Computed values

## In2Mg2SeS4 (#164)
r2SCAN+rVV10 results
volume: 23 Å3/atom

## Pb3Ru3O10 (I-4m2), neutral O vacancy
DFT-r2SCAN results
net magnetic moment of the vacancy supercell relative to the pristine supercell: 0.29 μB

## (151)-oriented Pt8Sr2As surface (#38)
DFT-r2SCAN results
surface energy σ: 1.3 J m⁻²

## (31-1)-oriented Sc3Lu2O7 surface (#12)
DFT-r2SCAN results
work function Φ: 2.3 eV

## Mg2TaN3 (P21/c)
DFT-r2SCAN results
G: 146 GPa
elastic modulus (E): 345 GPa

## W18O53 (P-1)
DFT-r2SCAN results
magnetization M: 0.0 μ_B/atom

## V2NaO5 (#11)
DFT-PBEsol results
G: 23 GPa
elastic modulus (E): 57 GPa

## Zn8Au7Ag12Rh (#160)
DFT-r2SCAN results
magnetization M: 0.0 μ_B/atom

## Th4Fe4AlSi3 (P4mm), (001) surface
RPBE results
E_ads(N) from RPBE: -1.04 eV

## TiCuSe2 (#160)
optB86b-vdW results
calculated E_gap: 0.0 eV

## WTiC2 (#194), interstitial H atom
DFT-r2SCAN results
interstitial hydrogen binding energy: -1.39 eV
relaxation volume Ω_rel of an interstitial hydrogen atom: 2.4 Å³
change in total magnetic moment of the cell on adding one H atom: 0.00 μB

## LaBa3BC25F5 (#143)
DFT-r2SCAN results
magnetization M: 0.0 μ_B/atom

## (111)-oriented Ru3Bi3O11 surface (#201)
DFT-r2SCAN results
surface energy σ: 1.1 J m⁻²

## (001)-oriented Ni2Mg5CaO8 surface (#139), atoms: as cut, against: Si
r2SCAN+U+rVV10 results
remark: from the mean of two faces 0.6 eV apart
VBM depth below vacuum (semi-local functional): 4.95 eV
depth of the conduction band minimum below the vacuum level in semilocal DFT: 1.34 eV
semilocal conduction band offset relative to Si: 3.23 eV
non-hybrid DFT hole barrier Φh from Si: -0.35 eV
semilocal min(CBO, VBO) vs. Si: -0.35 eV

## Sn2RhY3 (#62)
DFT-r2SCAN results
volume: 26 Å3/atom

## Ti7LuN8 (#225)
DFT-r2SCAN results
volume: 10 Å3/atom

## RuLiO3 (#148)
DFT-r2SCAN results
ΔHf: -1.5 eV per atom

## Nb3TeS3 (#176)
r2SCAN+rVV10 results
mass density: 5.38 g/cc
energy relative to competing phases: 141 meV/atom
E_coh per atom: 5.57 eV per atom
D(EF): 0.33 per eV per atom

## CuYCa2S4 (#62)
a learned potential, on a structure that the potential relaxed and DFT didn't results
V_MLIP (MLIP-relaxed geometry, not DFT-relaxed): 22.22 Å3/atom
formation energy from a machine-learning potential on its own relaxed structure without DFT relaxation: -2.011 eV per atom
ML-potential decomposition energy (negative if stable, structure relaxed by the potential and not by DFT): 49 meV/atom

## TaO5N (#71)
DFT-HSE06 results
calculated smallest direct band-gap energy Eg,dir: 4.52 eV
calculated SOC-corrected band gap: 4.51 eV
mass density: 3.47 g/cc
energy relative to competing phases: 75 meV/atom

## ordered Ta1.5Nb0.5Ni (#227)
DFT-r2SCAN results
volume: 16 Å3/atom

## Nb8N9 (#119)
DFT-r2SCAN results
volume: 11 Å3/atom

## GaCuSiTe4 (#7)
r2SCAN+rVV10 results
ΔHf: -0.2 eV per atom

## Zn2NH2F3 (#11)
DFT-r2SCAN results
mass density: 3.95 g/cc
energy relative to competing phases: 12 meV/atom
E_coh per atom: 3.50 eV per atom

## (123)-oriented Cu5Pt6As surface (#71)
RPBE results
E_ads(H) from RPBE: -0.40 eV
CH3 adsorption energy (RPBE): 0.75 eV
ΔE(*H) − ΔE(*CH3) (GGA-RPBE): -1.15 eV

## IrNi40CuTe32 (#6)
DFT-r2SCAN results
mass density: 7.97 g/cc
energy relative to competing phases: 18 meV/atom
E_coh per atom: 3.80 eV per atom
D(EF): 0.63 per eV per atom

## HfCu6Ga4Al2 (Immm), (010) surface
DFT-r2SCAN results
remark: on the HfGa4 side of (010), with the saddle 0.17 eV below the gas
r²SCAN barrier height Eb for dissociative chemisorption of gaseous NH3: 0.00 eV

## (102)-oriented Os2ThP2 surface (#129)
DFT-r2SCAN results
work function Φ: 4.2 eV

## (041)-oriented MoNbN3 surface (#63)
DFT-r2SCAN results
surface energy σ: 1.4 J m⁻²

## NbSbO5 (Cc)
DFT-r2SCAN results
ΔHf: -2.0 eV per atom

## TcMo2TaSc17O36 (#1)
DFT-r2SCAN results
remark: the magnetic order is undecided
magnetization M: 0.1 μ_B/atom

## ZnBiAsO6 (#163), neutral missing Zn atom
DFT-r2SCAN results
net magnetic moment of the vacancy supercell relative to the pristine supercell: 0.00 μB